Computed values

Compound & Space group & Case & Method & Result \\
\hline
RuNi3GeSi3 & Pm & - & r2SCAN & density of states N(E) averaged over approximately E_F ± 0.2 eV 0.217 states/eV per atom \\
NiPtSi₂ & #31 & +1% [100] uniaxial strain & PBEsol & density of states N(E) averaged over approximately E_F ± 0.2 eV 0.274 states/eV per atom; ΔE vs. the undeformed cell 0.503 meV atom⁻¹; uniaxial stress (tension positive) 1.252 GPa \\
ScSrB₄C₄ & #83 & -2% [110] uniaxial strain & r2SCAN & density of states N(E) averaged over approximately E_F ± 0.2 eV 0.096 states/eV per atom \\
NbFeS₂Se₂ & #187 & - & LDA & density of states N(E) averaged over approximately E_F ± 0.2 eV 0.744 states/eV per atom; spin polarisation of the electronic states near the Fermi level -13.77 %; maximum atom-resolved spin moment 1.554 μ_B \\